Computed values

Task: estimate the r²SCAN result for an Ni atom inserted into amorphous GeSe (q = +1 e, averaged over the simulation cells) (remark: a learned potential made the glass).
Answer: Bader charge of Ni (at the transition state of migration) 0.32 e, net spin moment (at the transition state of migration) 1 μB, distance from Ni to its nearest atom (at the transition state of migration) 2.27 Å and strain energy of the glass (at the transition state of migration) 0.83 eV